First-principles data

formula & system & theory & remark & e²Qq/h of ¹¹⁵In [MHz] & N↑ − N↓ in the atom's Voronoi cell [electrons] \\
\hline
cubic In₂O₃ & Vac_In-Sn_In, charge -1, spin 1/2, on the In site with 6 O at a mean 2.18 Å and the In site with 6 O at a mean 2.19 Å, about C1 symmetry, nucleus: In with 6 O at 2.08 to 2.28 Å, 2.28 Å from the atom with the most spin & DD-PBE0 on HSE06 geometries & this charge is never the stable one & -113 & -0.006 \\